formula, symmetry, system, functional, result
FeIr2Ni4Ge, P4/mmm, -, DFT (PBE), D(E) averaged from about 0.2 eV below to about 0.2 eV above E_F 0.808 states/eV per atom; spin polarization near the Fermi level -16.84 %; modulus of rigidity (Hill average) 92.00 GPa; VRH Young's modulus 241.8 GPa; elastic stiffness constant C11 381.2 GPa; elastic stiffness constant C12 117.2 GPa
Cd3CTe, Pmmm, at 1 GPa, DFT (PBE), D(E) averaged from about 0.2 eV below to about 0.2 eV above E_F 0.244 states/eV per atom
hexagonal TaB2, -, -, DFT (PBE), D(E) averaged from about 0.2 eV below to about 0.2 eV above E_F 0.339 states/eV per atom; mean magnitude of the group velocity on the Fermi surface 8.590 10⁵ m/s
orthorhombic iron nickel boride FeNiB2, "Imma, orthorhombic", +3% biaxial strain in the (001) plane, DFT (PBEsol), D(E) averaged from about 0.2 eV below to about 0.2 eV above E_F 0.462 states/eV per atom; spin polarization near the Fermi level -47.78 %; maximum local spin moment 0.860 μ_B; E_strain 20.95 meV atom⁻¹; avg. in-plane stress (+ = tension) 13.84 GPa
ZrTaNb2N4, P3m1, -1.2% biaxial strain in the (0001) plane, DFT (r2SCAN), D(E) averaged from about 0.2 eV below to about 0.2 eV above E_F 0.201 states/eV per atom; E_strain 7.631 meV atom⁻¹; avg. in-plane stress (+ = tension) -9.156 GPa
SrHfBr2, P-3m1, on the lattice of SrHfI2, DFT (PBE), D(E) averaged from about 0.2 eV below to about 0.2 eV above E_F 0.663 states/eV per atom; mean magnitude of the group velocity on the Fermi surface 3.181 10⁵ m/s
Mo2S3Se, P3m1, -, rev-vdW-DF2, D(E) averaged from about 0.2 eV below to about 0.2 eV above E_F 0.398 states/eV per atom
orthorhombic MnFePtNi intermetallic, "Pmmm, orthorhombic", +1.5% uniaxial strain along [100], TPSS, D(E) averaged from about 0.2 eV below to about 0.2 eV above E_F 1.040 states/eV per atom; spin polarization near the Fermi level -45.93 %; maximum local spin moment 3.364 μ_B
tetragonal K2WF4Cl2, "P4/mmm, tetragonal", -, DFT (PBE), D(E) averaged from about 0.2 eV below to about 0.2 eV above E_F 0.911 states/eV per atom
trigonal titanium tantalum niobium carbide TiTaNbC3, "P3m1, trigonal", +2.25% biaxial strain in the (10-10) plane, DFT-LDA, D(E) averaged from about 0.2 eV below to about 0.2 eV above E_F 0.329 states/eV per atom; E_strain 20.83 meV atom⁻¹; avg. in-plane stress (+ = tension) 13.73 GPa
tetragonal PbSiGe2, "P-4m2, tetragonal", on the lattice of SnSiGe2, DFT (PBEsol), D(E) averaged from about 0.2 eV below to about 0.2 eV above E_F 0.080 states/eV per atom; modulus of rigidity (Hill average) 28.72 GPa; VRH Young's modulus 75.74 GPa; elastic stiffness constant C11 113.9 GPa; elastic stiffness constant C12 41.55 GPa; elastic stiffness constant C13 55.21 GPa
Cr3NiBi4, P-3m1, -, DFT-LDA, D(E) averaged from about 0.2 eV below to about 0.2 eV above E_F 0.561 states/eV per atom; spin polarization near the Fermi level 49.20 %; maximum local spin moment 3.045 μ_B
orthorhombic hafnium zirconium niobium nitride HfZrNbN3, "Imm2, orthorhombic", +2.25% biaxial strain in the (100) plane, DFT-LDA, D(E) averaged from about 0.2 eV below to about 0.2 eV above E_F 0.369 states/eV per atom
aluminum antimonide AlSb, -, 2D form, DFT (PBE), D(E) averaged from about 0.2 eV below to about 0.2 eV above E_F 0.469 states/eV per atom
orthorhombic ordered NiGe0.5Si0.5, "Pmn21, orthorhombic", -, DFT (PBE), D(E) averaged from about 0.2 eV below to about 0.2 eV above E_F 0.288 states/eV per atom
NaIn, Fd-3m, -, DFT-LDA, D(E) averaged from about 0.2 eV below to about 0.2 eV above E_F 0.210 states/eV per atom; mean magnitude of the group velocity on the Fermi surface 7.398 10⁵ m/s